First-principles data

Formula & Space group & System & Method & Remark & Energy relative to the Amm2 ordering [meV atom⁻¹] \\
\hline
Ir$_2$Pd$_3$RuSi$_3$ & Ima2, orthorhombic & - & HSE & doubtful: it includes the strain energy of another functional's geometry & 3.035 \\
B$_2$CoFe & P2$_1$/m, monoclinic & ordering with P21/m symmetry, 40% of pairs unlike & RPA@PBEsol & doubtful: it includes the strain energy of another functional's geometry & 21.62 \\
Co$_2$Cu$_3$NiRu & Fmm2, orthorhombic & ordering with I4mm symmetry, 40% of pairs unlike & vdW-DF2 & doubtful: it includes the strain energy of another functional's geometry & -25.24 \\
ordered Mg$_{0.5}$Cd$_{0.5}$S$_{0.75}$Se$_{0.25}$ & Cmm2, orthorhombic & - & r²SCAN & - & -0.903 \\